{"formula": "shorted FeCAP made of (001)-oriented Pca21 Hf0.5Zr0.5O2 and W(110) electrodes", "case": "8 cation planes thick, ordered alloy, bcc W strained to fit the film, abrupt single-domain model, polarization counted from cubic fluorite, with Mg in place of all the outermost cations and 1 O removed for each outermost cation at its top interface, polarized away from the top interface, at the interface that the polarization points toward", "xc": "r²SCAN+rVV10", "remark": "not checked against measurements; the film became distorted at an interface", "O(film)–W(electrode) contacts per unit interface area [per nm²]": 8.8, "closest O(film)···W(electrode) contact [Å]": 2.01, "average O(film)–W(electrode) contact distance [Å]": 2.08, "Zr(film)–W(electrode) contacts per unit interface area [per nm²]": 15.1, "closest Zr(film)···W(electrode) contact [Å]": 2.85, "average Zr(film)–W(electrode) contact distance [Å]": 3.28}
{"formula": "aqueous cleavage of the Si-As bond of SiH2(OH)-AsH2 (a cluster model of arsenic-doped silicon) by water (helped by NH3)", "case": "3 further explicit waters, etchant at 1 mol/L, associative path", "xc": "r²SCAN-D4/SMD//B3LYP-D4", "remark": "this method missed its lab check", "Gibbs free energy barrier at 25 °C (largest rise from the reactants or any preceding minimum) [kJ mol⁻¹]": 43.8, "log₁₀(k_TST/s⁻¹) per bond (25 °C, [etchant] = 1 M)": 5.1}